DFT results

- amorphous InGaZnO₄ (a-InGaZnO₄), O atom (neighbours Ga at 1.90 Å (which has 4 O), In at 2.24 Å (5 O), In at 2.25 Å (6 O), In at 2.37 Å (5 O)), defect-free, melt-quenched sample 3, broadened by 1 eV, energy scale aligned to the experimental peak of ZnO: LAK with a full core hole on r2SCAN geometries (remark: not checked against measurements; a learned potential made the glass) σ_peak (O K-edge absorption, 1st of 3 peaks) 1.07 Mb, O K-edge absorption cross section at the 2nd of 3 peaks 0.77 Mb, σ_abs at the 3rd of 3 O K-edge peaks 0.32 Mb